First-principles data

rev-vdW-DF2 gives orthorhombic SbB3N4 [Pmm2, No. 25] a density of electronic states g(E) within roughly 0.2 eV on either side of the Fermi level of 0.218 states/eV per atom.

rev-vdW-DF2 gives rhombohedral Ge2In2STe4 [R3m, No. 160] a density of electronic states g(E) within roughly 0.2 eV on either side of the Fermi level of 0.295 states/eV per atom.

DFT-PBEsol predicts that D022-Ga3Ti (under biaxial strain of +0.8% in the (100) plane) has a density of electronic states g(E) within roughly 0.2 eV on either side of the Fermi level of 0.351 states/eV per atom, an average band velocity magnitude at EF of 5.618 10⁵ m/s and a total energy per atom referenced to zero strain of 0.851 meV/atom.

WC gives cubic TiRu [Pm-3m, No. 221] (lattice fixed to that of RuAl) a density of electronic states g(E) within roughly 0.2 eV on either side of the Fermi level of 0.253 states/eV per atom and an average band velocity magnitude at EF of 7.870 10⁵ m/s.

DFT-PBEsol gives a sheet of AgGaSSe a density of electronic states g(E) within roughly 0.2 eV on either side of the Fermi level of 0.681 states/eV per atom.

DFT-PBEsol predicts that Pt3PdGeSi3 [Pm] has a density of electronic states g(E) within roughly 0.2 eV on either side of the Fermi level of 0.244 states/eV per atom.

DFT-PBE gives tetragonal TiGe2 [I4/mmm, No. 139] a density of electronic states g(E) within roughly 0.2 eV on either side of the Fermi level of 0.916 states/eV per atom, an average band velocity magnitude at EF of 4.241 10⁵ m/s and a ΔE relative to Fddd of 166.0 meV/atom.

DFT-PBE predicts that SrGa2Sn [P4/mmm] (at 0.5 GPa) (remark: doubtful) has a density of electronic states g(E) within roughly 0.2 eV on either side of the Fermi level of 0.528 states/eV per atom and an average band velocity magnitude at EF of 5.958 10⁵ m/s.

DFT (LDA) gives cubic PdPtSi [F-43m, No. 216] (-3% uniaxial deformation along [001]) a density of electronic states g(E) within roughly 0.2 eV on either side of the Fermi level of 0.386 states/eV per atom, an average band velocity magnitude at EF of 7.471 10⁵ m/s, a total energy per atom referenced to zero strain of 3.481 meV/atom and a uniaxial normal stress (compression negative) of -4.927 GPa.

DFT-r2SCAN predicts that orthorhombic VTaN2 [Imm2, No. 44] has a density of electronic states g(E) within roughly 0.2 eV on either side of the Fermi level of 0.066 states/eV per atom.

DFT (LDA) gives orthorhombic Co2Fe3 [Fmmm, No. 69] (under biaxial strain of +0.75% in the (001) plane) a density of electronic states g(E) within roughly 0.2 eV on either side of the Fermi level of 1.315 states/eV per atom, a spin polarization P close to the Fermi level of -34.07 % and a largest local spin magnetic moment μ_spin of 2.383 μ_B.

r²SCAN+rVV10 gives TaRuRhCo [Pmmm] (at 7.5 GPa) a density of electronic states g(E) within roughly 0.2 eV on either side of the Fermi level of 0.797 states/eV per atom and an average band velocity magnitude at EF of 4.135 10⁵ m/s.

revPBE predicts that rhombohedral ordered Ta0.5Nb0.5Fe2In [R-3m, No. 166] (remark: doubtful) has a density of electronic states g(E) within roughly 0.2 eV on either side of the Fermi level of 0.231 states/eV per atom.

PBE+D3(BJ) gives rhombohedral AsGaSe2Te [R3m, No. 160] a density of electronic states g(E) within roughly 0.2 eV on either side of the Fermi level of 0.168 states/eV per atom.

RPBE gives ZrAl [R-3m] a density of electronic states g(E) within roughly 0.2 eV on either side of the Fermi level of 0.879 states/eV per atom and an average band velocity magnitude at EF of 4.039 10⁵ m/s.

DFT-PBEsol predicts that tetragonal TaRuSr2O6 [P4/mmm, No. 123] (+1.6% (001) biaxial strain, out-of-plane dimension fixed) has a density of electronic states g(E) within roughly 0.2 eV on either side of the Fermi level of 0.308 states/eV per atom, a spin polarization P close to the Fermi level of -24.72 %, a largest local spin magnetic moment μ_spin of 0.743 μ_B, a total energy per atom referenced to zero strain of 8.951 meV/atom and a mean biaxial stress (tension positive) of 7.192 GPa.

DFT (LDA) gives trigonal GeSn5 [P3m1, No. 156] (-4.5% uniaxial deformation along [0001]) a density of electronic states g(E) within roughly 0.2 eV on either side of the Fermi level of 0.112 states/eV per atom.

DFT-r2SCAN gives tetragonal ZrCrN2 [P4/mmm, No. 123] a density of electronic states g(E) within roughly 0.2 eV on either side of the Fermi level of 0.327 states/eV per atom, an average band velocity magnitude at EF of 5.814 10⁵ m/s, a spin polarization P close to the Fermi level of 42.45 %, a Voigt–Reuss–Hill shear modulus of 154.6 GPa, a VRH-averaged elastic modulus E of 380.6 GPa and a c11 of 450.4 GPa.

DFT-PBE gives monoclinic SnGe6C [Pm, No. 6] a density of electronic states g(E) within roughly 0.2 eV on either side of the Fermi level of 0.195 states/eV per atom.

DFT-r2SCAN gives hexagonal Pb2Ru3La [P6/mmm, No. 191] (at p = 6 GPa) a density of electronic states g(E) within roughly 0.2 eV on either side of the Fermi level of 0.841 states/eV per atom, a spin polarization P close to the Fermi level of -27.17 % and a largest local spin magnetic moment μ_spin of 0.520 μ_B.

rSCAN gives NiAgCo2 [P4/mmm] a density of electronic states g(E) within roughly 0.2 eV on either side of the Fermi level of 0.999 states/eV per atom, a spin polarization P close to the Fermi level of -75.07 % and a largest local spin magnetic moment μ_spin of 2.006 μ_B.

RPBE predicts that cubic Li2O3 [Pn-3m, No. 224] (remark: doubtful) has a density of electronic states g(E) within roughly 0.2 eV on either side of the Fermi level of 0.436 states/eV per atom.

DFT-r2SCAN gives orthorhombic TiSi2 [Immm, No. 71] a density of electronic states g(E) within roughly 0.2 eV on either side of the Fermi level of 0.407 states/eV per atom and an average band velocity magnitude at EF of 6.713 10⁵ m/s.

DFT-r2SCAN gives rhombohedral Mo2TiB6 [R-3m, No. 166] a density of electronic states g(E) within roughly 0.2 eV on either side of the Fermi level of 0.408 states/eV per atom.

DFT (LDA) gives NiSi2 [Fm-3m] (+3% biaxial strain in the (001) plane, other dimensions held) a density of electronic states g(E) within roughly 0.2 eV on either side of the Fermi level of 0.304 states/eV per atom, an average band velocity magnitude at EF of 6.913 10⁵ m/s, a total energy per atom referenced to zero strain of 23.94 meV/atom and a mean biaxial stress (tension positive) of 9.248 GPa.

DFT-PBEsol gives trigonal AgInOTe [P3m1, No. 156] a density of electronic states g(E) within roughly 0.2 eV on either side of the Fermi level of 0.456 states/eV per atom and an average band velocity magnitude at EF of 4.480 10⁵ m/s.

DFT-r2SCAN predicts that CuZnS2 [P3m1] (+1% biaxial strain in the (0001) plane) has a density of electronic states g(E) within roughly 0.2 eV on either side of the Fermi level of 0.477 states/eV per atom, an average band velocity magnitude at EF of 3.876 10⁵ m/s, a total energy per atom referenced to zero strain of 1.751 meV/atom and a mean biaxial stress (tension positive) of 1.515 GPa.

DFT-r2SCAN gives tetragonal Ni2PdCo2Fe5 [P4/mmm, No. 123] (at p = 6 GPa) a density of electronic states g(E) within roughly 0.2 eV on either side of the Fermi level of 0.939 states/eV per atom, a spin polarization P close to the Fermi level of -71.82 % and a largest local spin magnetic moment μ_spin of 3.154 μ_B.

WC gives trigonal ordered GaP0.5Sb0.5 [P3m1, No. 156] a density of electronic states g(E) within roughly 0.2 eV on either side of the Fermi level of 0.054 states/eV per atom.

vdW-DF-cx predicts that trigonal InGe2GaSe5 [P3m1, No. 156] (remark: doubtful) has a density of electronic states g(E) within roughly 0.2 eV on either side of the Fermi level of 0.100 states/eV per atom.

rSCAN predicts that tetragonal TaLi2Te2 [P-4m2, No. 115] (lattice fixed to that of Li2VTe2) has a density of electronic states g(E) within roughly 0.2 eV on either side of the Fermi level of 1.122 states/eV per atom.

SCAN predicts that hexagonal AlCoTi4N2 [P-6m2, No. 187] has a density of electronic states g(E) within roughly 0.2 eV on either side of the Fermi level of 0.745 states/eV per atom.